Computed values

ordered Zr1.5Ti0.5NbGe2 [Amm2, orthorhombic], +6.75% shear strain between [001] and [010] by BEEF-vdW → density of states within about 0.2 eV of the Fermi level 0.506 states/eV per atom
Ti2Sr2P2OF2 [I4/mmm, tetragonal] by r2SCAN → density of states within about 0.2 eV of the Fermi level 0.377 states/eV per atom
NbRu2Ni [P4/mmm] by WC → density of states within about 0.2 eV of the Fermi level 0.849 states/eV per atom, mean Fermi velocity 4.208 10⁵ m/s
D022 zirconium trialuminide [I4/mmm, tetragonal] by LDA → density of states within about 0.2 eV of the Fermi level 0.341 states/eV per atom, mean Fermi velocity 5.906 10⁵ m/s
Zr6Ge2N [P-31m, trigonal], +2% biaxial strain in the (11-20) plane by PBEsol → density of states within about 0.2 eV of the Fermi level 0.905 states/eV per atom, energy relative to the unstrained cell 5.829 meV/atom, mean in-plane stress, positive in tension 2.184 GPa
Au3Sn [Pmmn] by PBEsol → density of states within about 0.2 eV of the Fermi level 0.258 states/eV per atom
A15 niobium-tin, +1.6% uniaxial strain along [001] by MS-PBEl → density of states within about 0.2 eV of the Fermi level 1.253 states/eV per atom
Cr4ScC4 [I4/m, tetragonal], on the lattice of YCr4C4 by r2SCAN → density of states within about 0.2 eV of the Fermi level 0.839 states/eV per atom